Relaxed structures from a DFT study of the etch step *Sn + *OH + HF(g) → *Sn-F + H2O(g) (HF turning OH into H2O) on hydroxylated rutile SnO2(110), with 4.7 terminal OH and 4.7 bridging OH per nm²

They can include metastable forms, forms that only their symmetry keeps from distorting, and reference structures, such as a clean host or a free molecule. Many lattices were held, and may come from another functional. Learned potentials proposed many of the starting structures, and made any amorphous part.

A slab (1 F, 25 H, 108 O and 48 Sn atoms), relaxed in r2SCAN+rVV10 with the first 90 atoms held:
182
Lattice="11.7086 0 0 4.0184 10.9974 0 0 0 30" pbc="T T F"
H 0.828 0.143 6.003
H 3.453 1.976 6.006
H 6.062 3.806 6
H 8.692 5.643 6.003
H 11.317 7.475 6.007
H 13.927 9.304 6.001
O 2.922 1.295 6.444
O 5.537 3.125 6.444
O 8.164 4.962 6.444
O 10.786 6.794 6.445
O 13.402 8.622 6.445
O 4.319 10.459 6.444
H 6.565 1.755 6.693
H 9.187 3.588 6.692
H 11.807 5.422 6.694
H 2.718 7.256 6.695
H 5.341 9.089 6.694
H 7.963 10.921 6.693
O 7.095 1.01 7.107
O 9.716 2.843 7.107
O 12.337 4.676 7.109
O 3.249 6.51 7.108
O 5.871 8.343 7.108
O 8.492 10.176 7.108
O 9.669 0.12 8.24
O 12.29 1.953 8.241
O 3.202 3.786 8.242
O 5.824 5.619 8.24
O 8.445 7.452 8.241
O 11.066 9.284 8.242
Sn 2.659 1.777 8.392
Sn 5.279 3.61 8.392
Sn 7.901 5.443 8.391
Sn 10.522 7.275 8.392
Sn 13.143 9.109 8.392
Sn 4.056 10.942 8.392
Sn 8.5 1.793 8.464
Sn 11.122 3.626 8.466
Sn 2.034 5.459 8.466
Sn 4.655 7.292 8.465
Sn 7.277 9.125 8.466
Sn 9.898 10.958 8.466
O 4.719 1.633 8.638
O 7.339 3.466 8.635
O 9.961 5.299 8.638
O 12.582 7.132 8.639
O 3.494 8.965 8.635
O 6.116 10.798 8.637
O 7.262 0.776 9.745
O 9.883 2.609 9.745
O 12.504 4.442 9.746
O 3.417 6.274 9.745
O 6.038 8.107 9.745
O 8.659 9.94 9.746
O 11.658 0.071 10.449
O 2.571 1.904 10.45
O 5.192 3.738 10.449
O 7.813 5.571 10.449
O 10.434 7.403 10.45
O 13.055 9.236 10.45
Sn 1.314 0.911 11.747
O 5.114 1.058 11.712
Sn 3.936 2.744 11.747
O 7.735 2.891 11.712
Sn 6.556 4.577 11.747
O 10.356 4.724 11.713
Sn 9.178 6.41 11.747
O 12.977 6.557 11.713
Sn 11.799 8.243 11.747
O 3.89 8.39 11.713
Sn 14.42 10.076 11.748
O 6.511 10.223 11.714
Sn 7.173 0.905 11.802
Sn 9.794 2.737 11.802
Sn 12.415 4.57 11.802
Sn 3.328 6.403 11.802
Sn 5.949 8.236 11.802
Sn 8.57 10.069 11.803
O 9.226 0.759 11.857
O 11.847 2.592 11.857
O 2.76 4.425 11.857
O 5.381 6.258 11.858
O 8.002 8.091 11.858
O 10.623 9.924 11.857
O 2.657 1.782 13.054
O 5.278 3.615 13.054
O 7.899 5.448 13.054
O 10.52 7.281 13.055
O 13.141 9.114 13.055
O 4.054 10.947 13.054
O 7.126 0.973 13.857
O 9.742 2.805 13.854
O 12.367 4.64 13.853
O 3.278 6.473 13.852
O 5.903 8.305 13.852
O 8.524 10.139 13.854
Sn 11.697 0.018 15.109
O 9.641 0.163 15.062
Sn 2.611 1.847 15.11
O 12.267 1.994 15.056
Sn 5.23 3.68 15.108
O 3.178 3.827 15.056
Sn 7.851 5.514 15.104
O 5.796 5.661 15.058
Sn 10.474 7.348 15.106
O 8.419 7.495 15.054
Sn 13.095 9.18 15.107
O 11.042 9.328 15.051
Sn 5.849 0.01 15.164
O 4.67 1.693 15.202
Sn 8.463 1.843 15.173
O 7.287 3.528 15.191
Sn 11.088 3.675 15.163
O 9.911 5.362 15.197
Sn 13.711 5.509 15.167
O 12.533 7.194 15.195
Sn 4.622 7.344 15.16
O 3.445 9.03 15.196
Sn 7.246 9.176 15.163
O 6.067 10.859 15.199
O 7.19 0.858 16.484
O 9.832 2.679 16.463
O 12.459 4.507 16.462
O 3.368 6.358 16.463
O 5.981 8.198 16.464
O 8.607 10.026 16.472
O 11.631 0.129 17.176
O 2.542 1.953 17.174
O 5.153 3.778 17.174
O 7.766 5.625 17.161
O 10.388 7.482 17.165
O 13.014 9.303 17.169
O 7.684 2.944 18.265
O 10.318 4.779 18.265
O 12.929 6.613 18.272
O 3.854 8.454 18.296
O 5.045 1.085 18.435
Sn 9.157 6.439 18.441
O 6.491 10.29 18.358
Sn 1.29 0.962 18.47
Sn 3.9 2.797 18.469
Sn 9.743 2.807 18.524
Sn 6.529 4.619 18.456
Sn 12.377 4.629 18.525
Sn 3.28 6.48 18.527
Sn 5.907 8.296 18.521
Sn 11.777 8.282 18.456
Sn 8.542 10.096 18.533
Sn 14.393 10.122 18.456
Sn 7.13 0.973 18.555
O 2.745 4.486 18.646
O 7.975 8.099 18.615
O 9.209 0.795 18.673
O 11.808 2.626 18.656
O 5.358 6.293 18.672
O 10.614 9.962 18.686
O 2.581 1.908 19.792
O 5.306 3.593 19.824
O 7.94 5.401 19.809
O 10.553 7.232 19.808
O 13.182 9.069 19.817
O 4.091 10.904 19.828
H 8.475 4.649 20.221
H 11.084 6.485 20.225
H 13.716 8.319 20.231
H 5.823 2.863 20.272
H 4.619 10.169 20.251
O 6.982 1.525 20.502
O 9.47 3.299 20.473
O 12.115 5.124 20.474
O 3.012 6.962 20.48
O 5.719 8.757 20.491
H 3.04 1.556 20.629
O 8.375 10.07 20.589
H 7.624 9.49 20.824
H 8.897 2.634 20.889
H 11.599 4.44 20.929
H 2.479 6.281 20.918
H 5.229 8.065 20.96
H 6.548 0.874 21.07
H 4.197 0.134 21.184
F 4.017 1.125 21.646

A slab (1 F, 25 H, 108 O and 48 Sn atoms), relaxed in r2SCAN+rVV10 with the first 90 atoms held:
182
Lattice="11.7086 0 0 4.0184 10.9974 0 0 0 30" pbc="T T F"
H 0.828 0.143 6.003
H 3.453 1.976 6.006
H 6.062 3.806 6
H 8.692 5.643 6.003
H 11.317 7.475 6.007
H 13.927 9.304 6.001
O 2.922 1.295 6.444
O 5.537 3.125 6.444
O 8.164 4.962 6.444
O 10.786 6.794 6.445
O 13.402 8.622 6.445
O 4.319 10.459 6.444
H 6.565 1.755 6.693
H 9.187 3.588 6.692
H 11.807 5.422 6.694
H 2.718 7.256 6.695
H 5.341 9.089 6.694
H 7.963 10.921 6.693
O 7.095 1.01 7.107
O 9.716 2.843 7.107
O 12.337 4.676 7.109
O 3.249 6.51 7.108
O 5.871 8.343 7.108
O 8.492 10.176 7.108
O 9.669 0.12 8.24
O 12.29 1.953 8.241
O 3.202 3.786 8.242
O 5.824 5.619 8.24
O 8.445 7.452 8.241
O 11.066 9.284 8.242
Sn 2.659 1.777 8.392
Sn 5.279 3.61 8.392
Sn 7.901 5.443 8.391
Sn 10.522 7.275 8.392
Sn 13.143 9.109 8.392
Sn 4.056 10.942 8.392
Sn 8.5 1.793 8.464
Sn 11.122 3.626 8.466
Sn 2.034 5.459 8.466
Sn 4.655 7.292 8.465
Sn 7.277 9.125 8.466
Sn 9.898 10.958 8.466
O 4.719 1.633 8.638
O 7.339 3.466 8.635
O 9.961 5.299 8.638
O 12.582 7.132 8.639
O 3.494 8.965 8.635
O 6.116 10.798 8.637
O 7.262 0.776 9.745
O 9.883 2.609 9.745
O 12.504 4.442 9.746
O 3.417 6.274 9.745
O 6.038 8.107 9.745
O 8.659 9.94 9.746
O 11.658 0.071 10.449
O 2.571 1.904 10.45
O 5.192 3.738 10.449
O 7.813 5.571 10.449
O 10.434 7.403 10.45
O 13.055 9.236 10.45
Sn 1.314 0.911 11.747
O 5.114 1.058 11.712
Sn 3.936 2.744 11.747
O 7.735 2.891 11.712
Sn 6.556 4.577 11.747
O 10.356 4.724 11.713
Sn 9.178 6.41 11.747
O 12.977 6.557 11.713
Sn 11.799 8.243 11.747
O 3.89 8.39 11.713
Sn 14.42 10.076 11.748
O 6.511 10.223 11.714
Sn 7.173 0.905 11.802
Sn 9.794 2.737 11.802
Sn 12.415 4.57 11.802
Sn 3.328 6.403 11.802
Sn 5.949 8.236 11.802
Sn 8.57 10.069 11.803
O 9.226 0.759 11.857
O 11.847 2.592 11.857
O 2.76 4.425 11.857
O 5.381 6.258 11.858
O 8.002 8.091 11.858
O 10.623 9.924 11.857
O 2.657 1.782 13.054
O 5.278 3.615 13.054
O 7.899 5.448 13.054
O 10.52 7.281 13.055
O 13.141 9.114 13.055
O 4.054 10.947 13.054
O 7.126 0.976 13.854
O 9.748 2.806 13.857
O 12.363 4.638 13.854
O 3.279 6.474 13.852
O 5.899 8.306 13.852
O 8.523 10.139 13.852
Sn 11.697 0.018 15.107
O 9.644 0.165 15.052
Sn 2.611 1.851 15.109
O 12.263 1.997 15.063
Sn 5.232 3.682 15.11
O 3.179 3.828 15.055
Sn 7.851 5.515 15.108
O 5.799 5.661 15.056
Sn 10.473 7.347 15.104
O 8.418 7.495 15.058
Sn 13.096 9.182 15.106
O 11.04 9.329 15.054
Sn 5.849 0.012 15.161
O 4.67 1.695 15.198
Sn 8.469 1.844 15.164
O 7.29 3.528 15.202
Sn 11.083 3.677 15.175
O 9.908 5.361 15.191
Sn 13.709 5.508 15.162
O 12.533 7.196 15.197
Sn 4.623 7.343 15.166
O 3.445 9.029 15.196
Sn 7.243 9.178 15.161
O 6.066 10.864 15.196
O 7.209 0.863 16.471
O 9.811 2.69 16.485
O 12.453 4.512 16.462
O 3.371 6.341 16.461
O 5.99 8.191 16.462
O 8.602 10.032 16.463
O 11.615 0.141 17.17
O 2.544 1.963 17.176
O 5.163 3.787 17.174
O 7.773 5.613 17.175
O 10.387 7.46 17.161
O 13.009 9.317 17.165
O 10.304 4.778 18.266
O 12.938 6.613 18.265
O 3.84 8.448 18.27
O 6.475 10.289 18.296
O 5.094 1.128 18.358
O 7.666 2.92 18.437
Sn 11.778 8.274 18.441
Sn 7.144 0.933 18.531
Sn 1.287 0.96 18.456
Sn 3.911 2.797 18.471
Sn 6.521 4.632 18.471
Sn 12.364 4.642 18.524
Sn 3.289 6.464 18.524
Sn 9.15 6.454 18.456
Sn 5.9 8.315 18.526
Sn 8.527 10.132 18.52
Sn 14.397 10.116 18.457
Sn 9.751 2.807 18.557
O 5.365 6.321 18.645
O 10.596 9.933 18.615
O 9.216 0.799 18.688
O 11.83 2.63 18.672
O 2.72 4.461 18.655
O 7.979 8.128 18.672
O 2.693 1.741 19.828
O 5.202 3.743 19.793
O 7.926 5.429 19.824
O 10.561 7.235 19.809
O 13.174 9.065 19.809
O 4.094 10.903 19.817
H 11.096 6.482 20.221
H 13.705 8.318 20.224
H 4.628 10.153 20.23
H 3.222 1.006 20.251
H 8.443 4.7 20.274
O 9.605 3.359 20.503
O 12.089 5.133 20.472
O 3.027 6.959 20.473
O 5.631 8.797 20.479
O 8.34 10.594 20.491
O 6.977 0.902 20.588
H 5.665 3.389 20.628
H 6.222 0.327 20.822
H 11.514 4.469 20.887
H 2.515 6.274 20.929
H 5.098 8.115 20.917
H 7.853 9.901 20.962
H 9.168 2.711 21.07
H 6.818 1.959 21.176
F 6.638 2.958 21.637

A slab (1 F, 25 H, 108 O and 48 Sn atoms), relaxed in r2SCAN+rVV10 with the first 90 atoms held:
182
Lattice="11.7086 0 0 4.0184 10.9974 0 0 0 30" pbc="T T F"
H 0.828 0.143 6.003
H 3.453 1.976 6.006
H 6.062 3.806 6
H 8.692 5.643 6.003
H 11.317 7.475 6.007
H 13.927 9.304 6.001
O 2.922 1.295 6.444
O 5.537 3.125 6.444
O 8.164 4.962 6.444
O 10.786 6.794 6.445
O 13.402 8.622 6.445
O 4.319 10.459 6.444
H 6.565 1.755 6.693
H 9.187 3.588 6.692
H 11.807 5.422 6.694
H 2.718 7.256 6.695
H 5.341 9.089 6.694
H 7.963 10.921 6.693
O 7.095 1.01 7.107
O 9.716 2.843 7.107
O 12.337 4.676 7.109
O 3.249 6.51 7.108
O 5.871 8.343 7.108
O 8.492 10.176 7.108
O 9.669 0.12 8.24
O 12.29 1.953 8.241
O 3.202 3.786 8.242
O 5.824 5.619 8.24
O 8.445 7.452 8.241
O 11.066 9.284 8.242
Sn 2.659 1.777 8.392
Sn 5.279 3.61 8.392
Sn 7.901 5.443 8.391
Sn 10.522 7.275 8.392
Sn 13.143 9.109 8.392
Sn 4.056 10.942 8.392
Sn 8.5 1.793 8.464
Sn 11.122 3.626 8.466
Sn 2.034 5.459 8.466
Sn 4.655 7.292 8.465
Sn 7.277 9.125 8.466
Sn 9.898 10.958 8.466
O 4.719 1.633 8.638
O 7.339 3.466 8.635
O 9.961 5.299 8.638
O 12.582 7.132 8.639
O 3.494 8.965 8.635
O 6.116 10.798 8.637
O 7.262 0.776 9.745
O 9.883 2.609 9.745
O 12.504 4.442 9.746
O 3.417 6.274 9.745
O 6.038 8.107 9.745
O 8.659 9.94 9.746
O 11.658 0.071 10.449
O 2.571 1.904 10.45
O 5.192 3.738 10.449
O 7.813 5.571 10.449
O 10.434 7.403 10.45
O 13.055 9.236 10.45
Sn 1.314 0.911 11.747
O 5.114 1.058 11.712
Sn 3.936 2.744 11.747
O 7.735 2.891 11.712
Sn 6.556 4.577 11.747
O 10.356 4.724 11.713
Sn 9.178 6.41 11.747
O 12.977 6.557 11.713
Sn 11.799 8.243 11.747
O 3.89 8.39 11.713
Sn 14.42 10.076 11.748
O 6.511 10.223 11.714
Sn 7.173 0.905 11.802
Sn 9.794 2.737 11.802
Sn 12.415 4.57 11.802
Sn 3.328 6.403 11.802
Sn 5.949 8.236 11.802
Sn 8.57 10.069 11.803
O 9.226 0.759 11.857
O 11.847 2.592 11.857
O 2.76 4.425 11.857
O 5.381 6.258 11.858
O 8.002 8.091 11.858
O 10.623 9.924 11.857
O 2.657 1.782 13.054
O 5.278 3.615 13.054
O 7.899 5.448 13.054
O 10.52 7.281 13.055
O 13.141 9.114 13.055
O 4.054 10.947 13.054
O 7.123 0.981 13.855
O 9.74 2.81 13.854
O 12.364 4.646 13.853
O 3.273 6.477 13.854
O 5.894 8.312 13.852
O 8.518 10.147 13.852
O 12.265 2 15.05
O 3.175 3.832 15.047
O 5.793 5.666 15.047
O 8.417 7.501 15.045
O 11.037 9.332 15.043
Sn 11.692 0.023 15.105
O 9.638 0.167 15.051
Sn 2.608 1.855 15.108
Sn 5.228 3.687 15.108
Sn 7.847 5.522 15.105
Sn 10.471 7.353 15.107
Sn 13.09 9.186 15.108
Sn 5.847 0.016 15.162
O 4.666 1.7 15.208
Sn 8.462 1.849 15.175
O 7.286 3.534 15.197
Sn 11.086 3.681 15.163
O 9.908 5.368 15.203
Sn 13.707 5.514 15.168
O 12.529 7.199 15.202
Sn 4.616 7.346 15.163
O 3.44 9.033 15.203
Sn 7.24 9.181 15.159
O 6.063 10.866 15.203
O 7.199 0.848 16.478
O 9.841 2.678 16.463
O 12.457 4.512 16.467
O 3.367 6.35 16.471
O 5.985 8.185 16.46
O 8.608 10.021 16.462
O 11.605 0.148 17.166
O 2.525 1.984 17.176
O 5.133 3.814 17.171
O 7.753 5.659 17.163
O 10.377 7.496 17.17
O 12.994 9.317 17.171
O 7.682 2.963 18.224
O 10.306 4.792 18.262
O 12.922 6.625 18.275
O 3.841 8.459 18.287
O 6.46 10.294 18.277
Sn 1.272 0.97 18.448
O 5.052 1.113 18.353
Sn 7.125 0.99 18.549
Sn 3.902 2.804 18.466
Sn 9.736 2.819 18.523
Sn 6.525 4.63 18.453
Sn 12.36 4.65 18.529
Sn 3.272 6.482 18.535
Sn 9.144 6.46 18.45
Sn 5.895 8.31 18.515
Sn 11.759 8.301 18.465
Sn 8.516 10.132 18.516
Sn 14.381 10.13 18.454
O 9.204 0.807 18.668
O 11.815 2.641 18.687
O 2.729 4.472 18.693
O 5.351 6.306 18.688
O 7.97 8.131 18.661
O 10.585 9.978 18.714
O 2.663 1.763 19.827
O 5.315 3.579 19.818
O 7.933 5.409 19.809
O 10.542 7.244 19.814
O 13.172 9.081 19.815
O 4.082 10.916 19.814
H 5.864 2.84 20.24
H 8.472 4.651 20.214
H 11.074 6.498 20.234
H 13.702 8.333 20.234
H 4.614 10.175 20.231
H 3.163 1.031 20.271
O 6.97 1.592 20.47
O 9.439 3.307 20.466
O 12.095 5.144 20.479
O 3.003 6.973 20.484
O 5.687 8.824 20.475
O 8.134 10.456 20.515
H 7.451 9.817 20.797
H 8.828 2.653 20.851
H 11.583 4.46 20.937
H 2.468 6.297 20.926
H 5.22 8.135 20.97
H 6.723 0.877 21.096
H 9.284 10.462 21.44
F 10.1 10.569 21.983

A slab (1 F, 25 H, 108 O and 48 Sn atoms), relaxed in r2SCAN+rVV10 with the first 90 atoms held:
182
Lattice="11.7086 0 0 4.0184 10.9974 0 0 0 30" pbc="T T F"
H 0.828 0.143 6.003
H 3.453 1.976 6.006
H 6.062 3.806 6
H 8.692 5.643 6.003
H 11.317 7.475 6.007
H 13.927 9.304 6.001
O 2.922 1.295 6.444
O 5.537 3.125 6.444
O 8.164 4.962 6.444
O 10.786 6.794 6.445
O 13.402 8.622 6.445
O 4.319 10.459 6.444
H 6.565 1.755 6.693
H 9.187 3.588 6.692
H 11.807 5.422 6.694
H 2.718 7.256 6.695
H 5.341 9.089 6.694
H 7.963 10.921 6.693
O 7.095 1.01 7.107
O 9.716 2.843 7.107
O 12.337 4.676 7.109
O 3.249 6.51 7.108
O 5.871 8.343 7.108
O 8.492 10.176 7.108
O 9.669 0.12 8.24
O 12.29 1.953 8.241
O 3.202 3.786 8.242
O 5.824 5.619 8.24
O 8.445 7.452 8.241
O 11.066 9.284 8.242
Sn 2.659 1.777 8.392
Sn 5.279 3.61 8.392
Sn 7.901 5.443 8.391
Sn 10.522 7.275 8.392
Sn 13.143 9.109 8.392
Sn 4.056 10.942 8.392
Sn 8.5 1.793 8.464
Sn 11.122 3.626 8.466
Sn 2.034 5.459 8.466
Sn 4.655 7.292 8.465
Sn 7.277 9.125 8.466
Sn 9.898 10.958 8.466
O 4.719 1.633 8.638
O 7.339 3.466 8.635
O 9.961 5.299 8.638
O 12.582 7.132 8.639
O 3.494 8.965 8.635
O 6.116 10.798 8.637
O 7.262 0.776 9.745
O 9.883 2.609 9.745
O 12.504 4.442 9.746
O 3.417 6.274 9.745
O 6.038 8.107 9.745
O 8.659 9.94 9.746
O 11.658 0.071 10.449
O 2.571 1.904 10.45
O 5.192 3.738 10.449
O 7.813 5.571 10.449
O 10.434 7.403 10.45
O 13.055 9.236 10.45
Sn 1.314 0.911 11.747
O 5.114 1.058 11.712
Sn 3.936 2.744 11.747
O 7.735 2.891 11.712
Sn 6.556 4.577 11.747
O 10.356 4.724 11.713
Sn 9.178 6.41 11.747
O 12.977 6.557 11.713
Sn 11.799 8.243 11.747
O 3.89 8.39 11.713
Sn 14.42 10.076 11.748
O 6.511 10.223 11.714
Sn 7.173 0.905 11.802
Sn 9.794 2.737 11.802
Sn 12.415 4.57 11.802
Sn 3.328 6.403 11.802
Sn 5.949 8.236 11.802
Sn 8.57 10.069 11.803
O 9.226 0.759 11.857
O 11.847 2.592 11.857
O 2.76 4.425 11.857
O 5.381 6.258 11.858
O 8.002 8.091 11.858
O 10.623 9.924 11.857
O 2.657 1.782 13.054
O 5.278 3.615 13.054
O 7.899 5.448 13.054
O 10.52 7.281 13.055
O 13.141 9.114 13.055
O 4.054 10.947 13.054
O 7.122 0.981 13.855
O 9.74 2.81 13.854
O 12.364 4.646 13.854
O 3.273 6.477 13.854
O 5.894 8.311 13.852
O 8.518 10.147 13.852
O 12.264 2 15.05
O 3.174 3.832 15.047
O 5.793 5.665 15.047
O 8.416 7.501 15.045
O 11.037 9.331 15.043
Sn 11.691 0.023 15.105
O 9.637 0.166 15.05
Sn 2.607 1.854 15.108
Sn 5.227 3.686 15.108
Sn 7.847 5.522 15.105
Sn 10.47 7.353 15.108
Sn 13.089 9.185 15.108
Sn 5.847 0.016 15.162
O 4.665 1.7 15.208
Sn 8.462 1.848 15.175
O 7.285 3.534 15.198
Sn 11.086 3.681 15.163
O 9.907 5.368 15.203
Sn 13.707 5.513 15.169
O 12.528 7.198 15.201
Sn 4.617 7.346 15.163
O 3.44 9.032 15.203
Sn 7.24 9.181 15.159
O 6.062 10.866 15.202
O 7.199 0.849 16.479
O 9.841 2.679 16.463
O 12.457 4.512 16.467
O 3.366 6.35 16.472
O 5.984 8.185 16.46
O 8.607 10.022 16.463
O 11.605 0.147 17.166
O 2.524 1.984 17.176
O 5.132 3.814 17.172
O 7.752 5.659 17.163
O 10.376 7.496 17.17
O 12.994 9.316 17.171
O 7.681 2.964 18.226
O 10.305 4.793 18.263
O 12.921 6.626 18.276
O 3.84 8.46 18.288
O 6.459 10.295 18.279
Sn 1.271 0.97 18.448
O 5.051 1.113 18.354
Sn 9.142 6.461 18.45
Sn 7.125 0.991 18.55
Sn 3.901 2.804 18.467
Sn 9.736 2.819 18.524
Sn 6.523 4.631 18.453
Sn 12.359 4.651 18.529
Sn 3.271 6.482 18.536
Sn 5.895 8.31 18.516
Sn 11.758 8.302 18.466
Sn 8.516 10.133 18.517
Sn 14.38 10.131 18.454
O 9.204 0.807 18.668
O 11.815 2.642 18.687
O 2.729 4.473 18.693
O 5.351 6.307 18.689
O 7.969 8.132 18.661
O 10.584 9.978 18.712
O 2.662 1.764 19.827
O 5.314 3.581 19.819
O 7.932 5.41 19.809
O 10.54 7.246 19.814
O 13.17 9.083 19.816
O 4.081 10.917 19.814
H 5.861 2.842 20.243
H 8.471 4.654 20.215
H 11.071 6.501 20.236
H 13.7 8.335 20.236
H 4.612 10.176 20.232
H 3.162 1.033 20.273
O 6.971 1.59 20.471
O 9.44 3.306 20.467
O 12.094 5.143 20.48
O 3.003 6.973 20.485
O 5.687 8.825 20.476
O 8.139 10.453 20.517
H 7.455 9.814 20.799
H 8.829 2.653 20.852
H 11.582 4.46 20.937
H 2.47 6.295 20.927
H 5.22 8.136 20.971
H 6.732 0.869 21.093
H 9.302 10.44 21.426
F 10.128 10.536 21.957

A slab (1 F, 23 H, 107 O and 48 Sn atoms), relaxed in r2SCAN+rVV10 with the first 90 atoms held:
179
Lattice="11.7086 0 0 4.0184 10.9974 0 0 0 30" pbc="T T F"
H 0.828 0.143 6.003
H 3.453 1.976 6.006
H 6.062 3.806 6
H 8.692 5.643 6.003
H 11.317 7.475 6.007
H 13.927 9.304 6.001
O 2.922 1.295 6.444
O 5.537 3.125 6.444
O 8.164 4.962 6.444
O 10.786 6.794 6.445
O 13.402 8.622 6.445
O 4.319 10.459 6.444
H 6.565 1.755 6.693
H 9.187 3.588 6.692
H 11.807 5.422 6.694
H 2.718 7.256 6.695
H 5.341 9.089 6.694
H 7.963 10.921 6.693
O 7.095 1.01 7.107
O 9.716 2.843 7.107
O 12.337 4.676 7.109
O 3.249 6.51 7.108
O 5.871 8.343 7.108
O 8.492 10.176 7.108
O 9.669 0.12 8.24
O 12.29 1.953 8.241
O 3.202 3.786 8.242
O 5.824 5.619 8.24
O 8.445 7.452 8.241
O 11.066 9.284 8.242
Sn 2.659 1.777 8.392
Sn 5.279 3.61 8.392
Sn 7.901 5.443 8.391
Sn 10.522 7.275 8.392
Sn 13.143 9.109 8.392
Sn 4.056 10.942 8.392
Sn 8.5 1.793 8.464
Sn 11.122 3.626 8.466
Sn 2.034 5.459 8.466
Sn 4.655 7.292 8.465
Sn 7.277 9.125 8.466
Sn 9.898 10.958 8.466
O 4.719 1.633 8.638
O 7.339 3.466 8.635
O 9.961 5.299 8.638
O 12.582 7.132 8.639
O 3.494 8.965 8.635
O 6.116 10.798 8.637
O 7.262 0.776 9.745
O 9.883 2.609 9.745
O 12.504 4.442 9.746
O 3.417 6.274 9.745
O 6.038 8.107 9.745
O 8.659 9.94 9.746
O 11.658 0.071 10.449
O 2.571 1.904 10.45
O 5.192 3.738 10.449
O 7.813 5.571 10.449
O 10.434 7.403 10.45
O 13.055 9.236 10.45
Sn 1.314 0.911 11.747
O 5.114 1.058 11.712
Sn 3.936 2.744 11.747
O 7.735 2.891 11.712
Sn 6.556 4.577 11.747
O 10.356 4.724 11.713
Sn 9.178 6.41 11.747
O 12.977 6.557 11.713
Sn 11.799 8.243 11.747
O 3.89 8.39 11.713
Sn 14.42 10.076 11.748
O 6.511 10.223 11.714
Sn 7.173 0.905 11.802
Sn 9.794 2.737 11.802
Sn 12.415 4.57 11.802
Sn 3.328 6.403 11.802
Sn 5.949 8.236 11.802
Sn 8.57 10.069 11.803
O 9.226 0.759 11.857
O 11.847 2.592 11.857
O 2.76 4.425 11.857
O 5.381 6.258 11.858
O 8.002 8.091 11.858
O 10.623 9.924 11.857
O 2.657 1.782 13.054
O 5.278 3.615 13.054
O 7.899 5.448 13.054
O 10.52 7.281 13.055
O 13.141 9.114 13.055
O 4.054 10.947 13.054
O 7.123 0.979 13.852
O 9.743 2.811 13.854
O 12.363 4.643 13.853
O 3.279 6.476 13.854
O 5.895 8.307 13.856
O 8.516 10.142 13.851
O 9.643 0.164 15.048
O 12.264 1.996 15.047
O 3.175 3.826 15.049
O 8.418 7.494 15.045
O 11.038 9.328 15.043
Sn 11.696 0.018 15.107
Sn 2.608 1.849 15.108
Sn 5.229 3.686 15.105
Sn 7.851 5.517 15.108
O 5.799 5.664 15.051
Sn 10.471 7.349 15.107
Sn 13.091 9.183 15.107
Sn 5.845 0.012 15.157
O 4.667 1.697 15.201
Sn 8.468 1.845 15.166
O 7.289 3.53 15.202
Sn 11.088 3.677 15.167
O 9.91 5.363 15.203
Sn 13.709 5.509 15.163
O 12.53 7.196 15.204
Sn 4.622 7.345 15.174
O 3.442 9.029 15.2
Sn 7.241 9.173 15.162
O 6.066 10.861 15.205
O 7.214 0.84 16.463
O 9.837 2.676 16.468
O 12.458 4.508 16.467
O 3.371 6.334 16.464
O 5.991 8.188 16.479
O 8.611 10.007 16.457
O 11.613 0.144 17.168
O 2.515 1.975 17.177
O 5.14 3.815 17.167
O 7.761 5.652 17.171
O 10.376 7.486 17.171
O 12.993 9.319 17.169
O 3.831 8.445 18.244
O 5.063 1.115 18.26
O 7.683 2.952 18.27
O 10.306 4.785 18.277
O 12.928 6.615 18.27
O 6.482 10.291 18.331
Sn 3.907 2.792 18.45
Sn 1.276 0.956 18.464
Sn 7.124 0.976 18.522
Sn 9.743 2.809 18.531
Sn 6.525 4.627 18.455
Sn 12.366 4.64 18.529
Sn 3.278 6.473 18.523
Sn 9.145 6.461 18.461
Sn 11.768 8.289 18.456
Sn 8.53 10.133 18.511
Sn 14.389 10.121 18.454
Sn 5.896 8.31 18.552
O 9.2 0.799 18.682
O 11.821 2.632 18.693
O 2.735 4.463 18.686
O 5.354 6.296 18.684
O 7.978 8.141 18.699
O 10.593 9.964 18.698
O 2.682 1.757 19.828
O 5.311 3.565 19.814
O 7.931 5.405 19.816
O 10.557 7.238 19.816
O 13.172 9.071 19.815
O 4.086 10.894 19.814
H 5.845 2.817 20.226
H 8.464 4.656 20.23
H 11.091 6.488 20.229
H 13.705 8.322 20.228
H 4.614 10.123 20.223
H 3.189 1.037 20.273
F 8.339 10.623 20.429
O 6.87 1.471 20.474
O 9.472 3.298 20.481
O 12.108 5.14 20.48
O 3.015 6.971 20.475
O 5.518 8.772 20.478
H 6.379 0.775 20.935
H 8.938 2.618 20.92
H 11.588 4.461 20.936
H 2.495 6.289 20.927
H 4.939 8.096 20.866
